First-principles data

Within DFT (PBEsol), Zr₃CN (R3̄) is found to have a volume of 14.6 Å³/atom.